DFT results

We ran LAK ΔSCF on r2SCAN geometries on an In atom (neighbours O at 2.09, 2.10, 2.12, 2.19, 2.30 and 2.30 Å; nearest metal Zn at 3.03 Å; 2.33 Å from the defect) at interstitial H (charge +1; as a hydroxyl; nearest metals In at 2.3 Å, Zn at 2.5 Å, In at 2.6 Å, Zn at 3.0 Å and In at 3.1 Å) in amorphous In-Ga-Zn oxide (In:Ga:Zn = 2:1:3) (remark: not checked against measurements; a learned potential made the glass; without the cell's charged background, about 0.2 eV higher per unit of positive charge) and found that its In 3d chemical shift in binding energy, referenced to the average of all In sites in the defect-free film is -0.53 eV. When an In atom (neighbours O at 2.21, 2.23, 2.26, 2.27 and 2.32 Å; H at 1.86 Å; nearest metal In at 3.32 Å; 1.86 Å from the defect) at an O vacancy holding one H (charge +1; as H on metal; the missing O was bonded to 3 In; nearest metals In at 2.3 Å, In at 2.7 Å, In at 2.8 Å, In at 2.8 Å and In at 3.6 Å) in In2O3 with an amorphous structure is calculated with HSE06 ΔSCF on r2SCAN geometries (remark: not checked against measurements; a learned potential made the glass; without the cell's charged background, about 0.2 eV higher per unit of positive charge), the In 3d chemical shift in binding energy, referenced to the average of all In sites in the defect-free film is 0.11 eV. When an In atom (neighbours O at 2.06, 2.07, 2.09 and 2.36 Å; H at 1.78 Å; nearest metal Zn at 2.97 Å; 1.78 Å from the defect) at an O vacancy holding two H (charge 0; as two H on metals; the missing O was bonded to 2 In and 2 Zn; nearest metals In at 1.9 Å, In at 2.2 Å, Zn at 2.3 Å, Zn at 2.3 Å and Ga at 3.4 Å) in InGaZnO4 (amorphous, low density, 5.24 g/cm³) is calculated with HSE06 ΔSCF on r2SCAN geometries (remark: not checked against measurements; a learned potential made the glass), the In 3d chemical shift in binding energy, referenced to the average of all In sites in the defect-free film is -0.04 eV. When an In atom (neighbours O at 2.20, 2.23, 2.23, 2.25, 2.30 and 2.44 Å; H at 1.88 Å; nearest metal Zn at 3.08 Å; 1.88 Å from the defect) at interstitial H (charge -1; as H on metal; nearest metals In at 1.9 Å, In at 1.9 Å, In at 2.5 Å, In at 2.8 Å and Zn at 3.3 Å) in amorphous indium gallium zinc oxide with an atomic ratio of In:Ga:Zn = 5:1:3 is calculated with LAK ΔSCF on r2SCAN geometries (remark: not checked against measurements; a learned potential made the glass; usually not the lowest form at this charge; without the cell's charged background, about 0.2 eV higher per unit of positive charge), the In 3d chemical shift in binding energy, referenced to the average of all In sites in the defect-free film is -0.17 eV. When an In atom (with a share of the trapped electrons; neighbours O at 2.16, 2.16, 2.22 and 2.24 Å; nearest metal Ga at 2.92 Å; 2.13 Å from the defect) at an O vacancy (charge 0; the missing O was bonded to 1 In and 2 Ga; nearest metals Ga at 2.0 Å, In at 2.1 Å, Ga at 2.3 Å, In at 2.4 Å and In at 3.2 Å) in amorphous indium-gallium oxide (2:1 In:Ga) is calculated with LAK ΔSCF on r2SCAN geometries (remark: not checked against measurements; a learned potential made the glass), the In 3d chemical shift in binding energy, referenced to the average of all In sites in the defect-free film is -0.23 eV. When an In atom (with a share of the trapped electrons; neighbours O at 2.13, 2.24, 2.27 and 2.35 Å; nearest metal Zn at 2.73 Å; 3.96 Å from the defect) at interstitial H (charge -1; as a hydroxyl; nearest metals Ga at 2.4 Å, In at 2.7 Å, In at 2.9 Å, Zn at 2.9 Å and In at 3.1 Å) in amorphous indium gallium zinc oxide with an atomic ratio of In:Ga:Zn = 2:1:1 is calculated with r2SCAN ΔSCF (remark: not checked against measurements; a learned potential made the glass; the structure isn't a minimum in HSE06; it may ionize in a larger cell; metals trap two of the electrons, and in HSE06 such forms are almost never as stable as charge +1; includes a lasting rearrangement of the glass; without the cell's charged background, about 0.2 eV higher per unit of positive charge), the In 3d chemical shift in binding energy, referenced to the average of all In sites in the defect-free film is -0.53 eV. When an In atom (neighbours O at 2.19, 2.21, 2.21, 2.22 and 2.23 Å; H at 1.78 Å; nearest metal In at 3.11 Å; 1.78 Å from the defect) at an O vacancy holding one H (charge -1; as H on metal; the missing O was bonded to 3 In and 1 Ga; nearest metals Ga at 1.3 Å, In at 1.7 Å, In at 2.6 Å, In at 2.6 Å and In at 3.7 Å) in amorphous In-Ga oxide (In:Ga = 3:1) is calculated with LAK ΔSCF on r2SCAN geometries (remark: not checked against measurements; a learned potential made the glass; metals trap two of the electrons, and in HSE06 such forms are almost never as stable as charge +1; without the cell's charged background, about 0.2 eV higher per unit of positive charge), the In 3d chemical shift in binding energy, referenced to the average of all In sites in the defect-free film is -0.04 eV. We ran LAK ΔSCF on r2SCAN geometries on an In atom (neighbours O at 2.11, 2.16, 2.17, 2.17 and 2.23 Å; H at 2.00 Å; nearest metal In at 3.19 Å; 2.0 Å from the defect) at an O vacancy holding two H (charge 0; as two H on metals; the missing O was bonded to 4 In; nearest metals In at 2.1 Å, In at 2.2 Å, In at 2.3 Å, In at 2.3 Å and In at 3.4 Å) in amorphous indium gallium zinc oxide with an atomic ratio of In:Ga:Zn = 10:1:1 (remark: not checked against measurements; a learned potential made the glass) and found that its In 3d chemical shift in binding energy, referenced to the average of all In sites in the defect-free film is 0.06 eV. When an In atom (with a share of the trapped electrons; neighbours O at 2.10, 2.14 and 2.14 Å; nearest metal Zn at 2.54 Å; 4.03 Å from the defect) at interstitial H (charge -1; as a hydroxyl; nearest metals Zn at 2.4 Å, In at 2.5 Å, Zn at 2.7 Å, Zn at 2.7 Å and In at 2.9 Å) in amorphous In-Ga-Zn oxide (In:Ga:Zn = 2:1:2) is calculated with HSE06 ΔSCF on r2SCAN geometries (remark: not checked against measurements; a learned potential made the glass; metals trap two of the electrons, and in HSE06 such forms are almost never as stable as charge +1; includes a lasting rearrangement of the glass; without the cell's charged background, about 0.2 eV higher per unit of positive charge), the In 3d chemical shift in binding energy, referenced to the average of all In sites in the defect-free film is -0.58 eV. We ran r2SCAN ΔSCF on an In atom (with a share of the trapped electrons; neighbours O at 2.13, 2.17 and 2.25 Å; nearest metal In at 2.95 Å; 1.88 Å from the defect) at an O vacancy holding one H (charge -1; as H on metal; the missing O was bonded to 3 In and 1 Zn; nearest metals In at 1.9 Å, In at 2.2 Å, In at 2.2 Å, In at 2.4 Å and Zn at 2.9 Å) in amorphous indium gallium zinc oxide with an atomic ratio of In:Ga:Zn = 4:2:3 (remark: not checked against measurements; a learned potential made the glass; it may ionize in a larger cell; metals trap two of the electrons, and in HSE06 such forms are almost never as stable as charge +1; without the cell's charged background, about 0.2 eV higher per unit of positive charge) and found that its In 3d chemical shift in binding energy, referenced to the average of all In sites in the defect-free film is -0.52 eV. When an In atom (neighbours O at 2.01, 2.08, 2.10 and 2.24 Å; nearest metal Zn at 3.12 Å; 2.66 Å from the defect) at an O vacancy (charge +2; the missing O was bonded to 1 In, 1 Ga and 2 Zn; nearest metals Ga at 2.0 Å, Zn at 2.1 Å, Zn at 2.6 Å, In at 2.7 Å and Zn at 3.2 Å) in amorphous indium gallium zinc oxide with an atomic ratio of In:Ga:Zn = 1:1:4 is calculated with HSE06 ΔSCF on r2SCAN geometries (remark: not checked against measurements; a learned potential made the glass; includes a lasting rearrangement of the glass; without the cell's charged background, about 0.2 eV higher per unit of positive charge), the In 3d chemical shift in binding energy, referenced to the average of all In sites in the defect-free film is 0.43 eV. We ran r2SCAN ΔSCF on an In atom (neighbours O at 2.08, 2.11, 2.17, 2.21 and 2.25 Å; nearest metal Zn at 3.15 Å; 2.44 Å from the defect) at an O vacancy (charge +2; the missing O was bonded to 3 In and 1 Zn; nearest metals Zn at 2.1 Å, In at 2.4 Å, In at 2.7 Å, In at 2.8 Å and Ga at 3.2 Å) in amorphous indium gallium zinc oxide with an atomic ratio of In:Ga:Zn = 4:1:1 (remark: not checked against measurements; a learned potential made the glass; includes a lasting rearrangement of the glass; without the cell's charged background, about 0.2 eV higher per unit of positive charge) and found that its In 3d chemical shift in binding energy, referenced to the average of all In sites in the defect-free film is 0.59 eV. When an In atom (with a share of the trapped electrons; neighbours O at 2.10, 2.10 and 2.13 Å; nearest metal In at 2.86 Å; 1.85 Å from the defect) at an O vacancy (charge 0; the missing O was bonded to 2 In and 2 Zn; nearest metals Zn at 1.7 Å, In at 1.8 Å, In at 2.0 Å, Zn at 2.4 Å and Zn at 3.1 Å) in amorphous indium gallium zinc oxide with an atomic ratio of In:Ga:Zn = 5:1:6 is calculated with LAK ΔSCF on r2SCAN geometries (remark: not checked against measurements; a learned potential made the glass), the In 3d chemical shift in binding energy, referenced to the average of all In sites in the defect-free film is -0.05 eV. We ran LAK ΔSCF on r2SCAN geometries on an In atom (with a share of the trapped electrons; neighbours O at 2.19, 2.20, 2.27, 2.40 and 2.57 Å; nearest metal In at 2.99 Å; 1.76 Å from the defect) at an O vacancy (charge 0; the missing O was bonded to 4 In; nearest metals In at 1.8 Å, In at 2.0 Å, In at 2.8 Å, In at 2.8 Å and In at 3.7 Å) in amorphous indium-zinc oxide (5:1 In:Zn) (remark: not checked against measurements; a learned potential made the glass; the structure isn't a minimum in HSE06; it may ionize in a larger cell; includes a lasting rearrangement of the glass) and found that its In 3d chemical shift in binding energy, referenced to the average of all In sites in the defect-free film is -0.31 eV. We ran HSE06 ΔSCF on r2SCAN geometries on an In atom (neighbours O at 2.06, 2.09, 2.17 and 2.20 Å; H at 1.94 and 1.97 Å; nearest metal Zn at 3.02 Å; 1.92 Å from the defect) at an O vacancy holding two H (charge 0; as two H on metals; the missing O was bonded to 4 In; nearest metals In at 1.9 Å, In at 2.2 Å, In at 2.4 Å, In at 2.4 Å and Ga at 3.4 Å) in amorphous indium gallium zinc oxide with an atomic ratio of In:Ga:Zn = 3:1:2 (remark: not checked against measurements; a learned potential made the glass) and found that its In 3d chemical shift in binding energy, referenced to the average of all In sites in the defect-free film is -0.07 eV. When an In atom (with a share of the trapped electrons; neighbours O at 2.08, 2.26, 2.32 and 2.40 Å; nearest metal Zn at 2.64 Å; 3.47 Å from the defect) at interstitial H (charge -1; as a hydroxyl; nearest metals Zn at 2.3 Å, Zn at 2.4 Å, In at 2.5 Å, Ga at 2.6 Å and Ga at 2.8 Å) in amorphous In-Ga-Zn oxide (In:Ga:Zn = 1:1:2) is calculated with LAK ΔSCF on r2SCAN geometries (remark: not checked against measurements; a learned potential made the glass; it may ionize in a larger cell; metals trap two of the electrons, and in HSE06 such forms are almost never as stable as charge +1; without the cell's charged background, about 0.2 eV higher per unit of positive charge), the In 3d chemical shift in binding energy, referenced to the average of all In sites in the defect-free film is -0.88 eV.